First-principles data

Within GGA-PBEsol, AgInSe2 (P42/m) (remark: doubtful: it relaxed to a cell whose proportions differ from the given one's by over 8%) is found to have a lowest optical phonon at the zone centre (negative if imaginary) of 38.95 cm⁻¹, a mean electronic relative permittivity of 5.451, a long-wavelength refractive index (mean over directions) of 2.335 and a birefringence (extraordinary less ordinary index) of 0.268. Experimentally, AgInSe2 (I-42d) has a size of the birefringence of 0.003 (ne > no). Experimentally, AgInSe2 (chalcopyrite, I-42d) has an electronic permittivity of 7.2 and a refractive index of 2.62 (at 10600 nm).
C₁₄H₄S₁₂ (P-1, no. 2) (6 GPa) was studied in CHGNet 0.3.0+D3(BJ) (machine-learned potential), where its lowest optical phonon at the zone centre (negative if imaginary) equals 37.30 cm⁻¹.
Y₃Cu₂Au (P4/mmm, no. 123) was studied in PET-OMat-S (machine-learned potential), where its lowest optical phonon at the zone centre (negative if imaginary) equals 55.60 cm⁻¹.
Within BEEF-vdW, PtBiS (P2₁3, no. 198) is found to have a lowest optical phonon at the zone centre (negative if imaginary) of 52.56 cm⁻¹.
C₅H₅NTe₃ (P-1, no. 2) was studied in r²SCAN+D3(BJ), where its lowest optical phonon at the zone centre (negative if imaginary) equals 28.48 cm⁻¹.
Within HSE, MnV5Cr2 (I4/mmm) is found to have a lowest optical phonon at the zone centre (negative if imaginary) of 179.2 cm⁻¹.
Within EAM (force field), Ta2Pt (I4/mcm) is found to have a lowest optical phonon at the zone centre (negative if imaginary) of 51.59 cm⁻¹.
LiPO₂ (P2₁/m, no. 11) was studied in MACE-MPA-0+D3(BJ) (machine-learned potential), where its lowest optical phonon at the zone centre (negative if imaginary) equals 90.11 cm⁻¹.
InAl₂Sb₃ (Imm2, no. 44) ([010]–[100] shear strain: +2.25%) was studied in MACE-MPA-0 (machine-learned potential), where its lowest optical phonon at the zone centre (negative if imaginary) equals 51.88 cm⁻¹.
Within rev-vdW-DF2, SrBi₂S₄ (R-3m, no. 166) is found to have a lowest optical phonon at the zone centre (negative if imaginary) of 31.41 cm⁻¹.
Within EAM (force field), FePt₆Cu (P4/mmm, no. 123) is found to have a lowest optical phonon at the zone centre (negative if imaginary) of 79.15 cm⁻¹.
CaBiSe₂F (P4/nmm, no. 129) was studied in GGA-PBEsol, where its lowest optical phonon at the zone centre (negative if imaginary) equals 26.77 cm⁻¹, its onset of strong absorption (10 per μm) equals 0.988 eV, its reflectance at 589 nm equals 46.48 %, its refractive index at 589 nm equals 2.789, its extinction coefficient at 589 nm equals 2.547 and its refractive index at 193 nm equals 1.317.
In₂SnS₄ (Cmcm, no. 63) was studied in MACE-MPA-0 (machine-learned potential), where its lowest optical phonon at the zone centre (negative if imaginary) equals -93.61 cm⁻¹.
Within r²SCAN+D3(BJ), C₂H₃P (Cmc2₁, no. 36) (1.5 GPa) is found to have a lowest optical phonon at the zone centre (negative if imaginary) of 88.10 cm⁻¹.
CuTePSe (R3m, no. 160) was studied in PET-MAD-S 1.6 (machine-learned potential), where its lowest optical phonon at the zone centre (negative if imaginary) equals -99.07 cm⁻¹.
Within GGA-PBEsol, BaRu₂AsP (I4mm, no. 107) is found to have a lowest optical phonon at the zone centre (negative if imaginary) of 82.07 cm⁻¹.
Within GGA-PBEsol, WMn₂Ni (P4/mmm, no. 123) is found to have a lowest optical phonon at the zone centre (negative if imaginary) of 169.5 cm⁻¹.
W₂VO₆ (P4₂/mnm, no. 136) was studied in HSE, where its lowest optical phonon at the zone centre (negative if imaginary) equals 44.62 cm⁻¹.
CaSn2S3 (I4/mmm) was studied in GGA-PBEsol, where its lowest optical phonon at the zone centre (negative if imaginary) equals 55.54 cm⁻¹.
La₂RhPdB₂N₂ (P-4m2, no. 115) was studied in HSE12, where its lowest optical phonon at the zone centre (negative if imaginary) equals 114.1 cm⁻¹.
Within PET-OMat-S (machine-learned potential), Sc₄FePt (P4/mmm, no. 123) is found to have a lowest optical phonon at the zone centre (negative if imaginary) of 59.93 cm⁻¹.
Ta₃Zr₂CN₄ (P3m1, no. 156) was studied in PET-OMat-S (machine-learned potential), where its lowest optical phonon at the zone centre (negative if imaginary) equals 62.44 cm⁻¹.
Within MACE-MPA-0 (machine-learned potential), Ge₄Sn₂SeTe₅ (P3m1, no. 156) is found to have a lowest optical phonon at the zone centre (negative if imaginary) of 24.48 cm⁻¹.
Sc2AlSe (R3m) was studied in PET-MAD-S 1.6 (machine-learned potential), where its lowest optical phonon at the zone centre (negative if imaginary) equals 145.9 cm⁻¹.